Simulation summary

crystal & symmetry & case & measured & method & result \\
\hline
V4C2N & P63/mmc & - & - & DFT-r2SCAN & net spin moment 0.00 μ_B/atom \\
Cu3Mn4IrO12 & P1 & - & - & DFT-r2SCAN & calculated minimum direct band gap 0.25 eV \\
SrBeAsF & P4/nmm & - & - & DFT-r2SCAN & shear modulus μ 42 GPa; elastic modulus (E) 105 GPa \\
TaCoSi & Pnma & nonmagnetic calculation & - & DFT-r2SCAN & density ρ 11.38 g cm⁻³; cohesive energy of the solid 6.46 eV atom⁻¹; electronic DOS g(EF) 0.217 per eV per atom \\
Ni5F12 & P2/m & - & - & r²SCAN+U & formation enthalpy -2.02 eV atom⁻¹ \\
BaAs2O6 & P-31m & - & - & DFT-HSE06 & calculated energy band gap 5.53 eV \\
NaSi2As2 & C2/m & - & - & DFT-r2SCAN & shear modulus μ 13 GPa; elastic modulus (E) 37 GPa \\
LiAlH4 & C2221 & - & LiAlH4 (P21/c): formation enthalpy -116.3 kJ/mol (298.15 K) & DFT-r2SCAN & formation enthalpy -0.18 eV atom⁻¹ \\
Zr3Bi & I-4 & - & - & DFT-r2SCAN & volume per atom 24.2 A^3/atom \\
NaBeN & Cmce & - & - & DFT-r2SCAN & density ρ 2.36 g cm⁻³; decomposition energy (negative if stable) -50 meV atom⁻¹; cohesive energy of the solid 3.97 eV atom⁻¹ \\
Ga3Te4I2Br9 & P1 & - & - & r²SCAN+rVV10 & formation enthalpy -0.60 eV atom⁻¹ \\
Mg(HF)2(BF4)2 & P21/c & - & - & r²SCAN+rVV10 & calculated minimum direct band gap 9.13 eV \\
MoNiAs2 & P63/mmc & - & - & DFT-HSE06 & calculated energy band gap 0.00 eV \\
NiNb2O6 (nickel niobate) & P42/mnm & - & - & r²SCAN+U & maximum spin polarization of the current over all directions 0.0 %; max. AM spin splitting 0.00 eV; mean altermagnetic spin-splitting energy ⟨ΔE⟩ 0.000 eV; E(lowest non-altermagnetic order) − E(lowest altermagnetic order) -4.4 meV per magnetic atom \\
TlCaBr3 (thallium calcium bromide) & R3c & - & - & r²SCAN+rVV10 & formation enthalpy -1.75 eV atom⁻¹ \\
LuCoAl & P3m1 & - & - & DFT-r2SCAN & volume per atom 16.7 A^3/atom \\
BaCu3Au2 & P6/mmm & - & - & DFT-r2SCAN & density ρ 10.46 g cm⁻³; decomposition energy (negative if stable) 172 meV atom⁻¹; cohesive energy of the solid 3.66 eV atom⁻¹; electronic DOS g(EF) 0.43 per eV per atom \\
InAlPoTe4 & I-4 & - & - & r²SCAN+rVV10 & volume per atom 33.9 A^3/atom \\
Re5Si3 & I4/mcm & - & - & DFT-r2SCAN & net spin moment 0.00 μ_B/atom \\
Li2Cu2HfS4 & R-3m & - & - & DFT-r2SCAN & density ρ 4.89 g cm⁻³; decomposition energy (negative if stable) 102 meV atom⁻¹; cohesive energy of the solid 4.37 eV atom⁻¹; electronic DOS g(EF) 0.29 per eV per atom \\
LiHgSBr & Pmma & - & - & DFT-PBE & net spin moment 0.00 μ_B/atom \\
VW3O6 & Pc & - & - & r²SCAN+U & volume per atom 11.4 A^3/atom \\
BaSrTh2O6 & P21/m & compare: mixture & - & PBEsol against the same mixture & PBEsol decomposition energy ΔE_decomp (compound minus competing-phase mixture) 62 meV atom⁻¹ \\
CsTiCl3 (cesium titanium trichloride) & P63/mmc & - & - & DFT-r2SCAN & net spin moment 0.00 μ_B/atom \\